r2SCAN+rVV10 run on orthorhombic SnTe [Pnma, #62] finished: density = 6.35 g/cc, ΔE vs. competing phases = 13 meV/atom, E_coh = 3.26 eV per atom [expt.: SnTe (Fm-3m): density 6.45 g/cm³ (298 K), cohesive energy 568 kJ/mol (heats of formation)]
r2SCAN run on DyScSb [P4/nmm] (remark: 4f moments left out; the magnetic order is undecided) finished: largest atomic magnetic moment = 0.29 Bohr magnetons, magnetisation μ_0M = 0.05 T, absolute value of the spin polarization at E_F = 24 %, energy of the lowest non-ferromagnetic order relative to the ferromagnetic state = 1 meV per magnetic atom
r2SCAN run on rhombohedral RhGdSr₃O₆ [R3̄c, #167] finished: theoretical energy band gap = 2.48 eV
r2SCAN run on monoclinic Ta₈LuLa₇O₈N₁₆ [Cm, #8], (010) slab (remark: perhaps lowered by a distortion) finished: γ_surf = 1.40 J/m²
the study of a defect in DD-RSH-CAM (with r2SCAN+rVV10's lattice and size correction) run on monoclinic Y₂Si₃O₃N₄ [P2₁, #4], hydrogen interstitial (Hᵢ) finished: E_C − E_D of interstitial hydrogen (DD-RSH-CAM) = 1.99 eV, defect acceptor ionization energy E_A − E_V from DD-RSH-CAM = 3.64 eV, DD-RSH-CAM energy separation between the deepest defect level and the nearer of the VBM and CBM = 1.99 eV, H⁺ interstitial formation energy for E_F at the top of the valence band (DD-RSH-CAM, chemical potential set by H₂ gas) = -1.89 eV
HSE06 run on cubic IrAsSe [P2₁3, #198] finished: theoretical energy band gap = 2.10 eV
the study of doping limits (r2SCAN, against HSE06's band edges) run on ErTiO3Cl [C2/m] finished: n-type doping limit below the CBM = -0.21 eV, p-type doping limit relative to the valence band maximum = 1.37 eV
r2SCAN run on monoclinic AlGaO₃ [C2/m, #12] finished: density = 4.89 g/cc, ΔE vs. competing phases = 2 meV/atom, E_coh = 5.69 eV per atom
HSEsol run on cubic NaGe₂₆Te₂₇ [Fm3̄m, #225] finished: volume = 25.8 Å^3/atom
HSE06 run on orthorhombic Ti₂CaO₅ [Pmmn, #59] finished: smallest vertical energy difference, up to 5 eV, between the electron band and the next band near the conduction band edge in HSE06 = 0.41 eV
r2SCAN run on cubic Ca₈O [Fm3̄m, #225], NM calculation finished: formation enthalpy = -0.58 eV per atom
r2SCAN+rVV10 run on tetragonal BiCaRb [P4/nmm, #129] finished: volume = 42.0 Å^3/atom
r2SCAN run on beta-NiMn, (211) slab finished: work function Φ = 4.23 eV
r2SCAN+rVV10 run on tetragonal CdAs₂ [I4₁22, #98] finished: volume = 24.9 Å^3/atom
r2SCAN+rVV10 run on monoclinic MgSr₃Si₂O₈ [C2/c, #15] finished: modulus of rigidity = 68 GPa, elastic modulus (E) = 170 GPa
r2SCAN run on SrWN3 [P1], (01-1) surface (remark: may be polar) finished: γ_surf = 1.25 J/m²
r2SCAN run on trigonal La₂BaO₂ [P3̄m1, #164] finished: volume = 24.1 Å^3/atom
r2SCAN+rVV10 run on orthorhombic InY₃O₆ [Ibca, #73] finished: total magnetic moment per atom = 0.00 μB/atom
r2SCAN run on MnIr5 [P2/m], neutral Mn vacancy, Mn-rich finished: formation energy = 2.61 eV
r2SCAN run on tetragonal Sn₂Ni₈CoS₂ [I4̄m2, #119] finished: theoretical energy band gap = 0.00 eV
HSE06 run on orthorhombic Al₂₀YGd₁₁O₄₈ [F222, #22] finished: theoretical energy band gap = 5.98 eV
r2SCAN run on monoclinic Au₃Pd₈ [C2/m, #12], (112) slab finished: γ_surf = 1.37 J/m²
r2SCANh run on triclinic Bi₁₅O₂₄B [P1, #1] finished: volume = 18.2 Å^3/atom
r2SCAN run on HoPtIn [P-62m], (11-21) surface finished: γ_surf = 1.19 J/m²